DFT results

DD-PBE0 on HSE06 geometries run on 2H-aluminum nitride, Zr_Al-V_Al pair, charge +1, spin 3/2, about Cs symmetry, nucleus: N with 3 Al at 1.87 to 1.89 Å, with the most spin, mean of 2 alike (remark: the ground state is unsure) finished: ¹⁴N Fermi contact hyperfine constant = 9.24 MHz, ¹⁴N dipolar HFCC A_dip (A∥ = A_iso + 2A_dip) = 12.5 MHz, quadrupolar coupling constant CQ for nitrogen-14 = 5.59 MHz, site spin magnetisation (Voronoi-cell integration) = 0.837 electrons
HSE06 hybrid DFT run on c-boron nitride, Mn_B, charge 0, spin 2, about D2d symmetry, nucleus: N with 3 B at 1.50 to 1.54 Å and 1 Mn at 1.81 Å, 1.81 Å from the atom with the most spin, mean of 4 alike (remark: the ground state is unsure) finished: ¹⁴N Fermi contact hyperfine constant = -0.54 MHz, ¹⁴N dipolar HFCC A_dip (A∥ = A_iso + 2A_dip) = 0.78 MHz, quadrupolar coupling constant CQ for nitrogen-14 = -1.68 MHz, ηQ = 0.07, site spin magnetisation (Voronoi-cell integration) = 0.054 electrons, atomic p spin population ρp (PAW sphere) = 0.013 electrons